First-principles data

Crystal & Symmetry & Method & Atomic volume [Å³/atom] \\
\hline
InN3Sc2 & Immm & PET-OMat-S (machine-learned potential) & 12.0 \\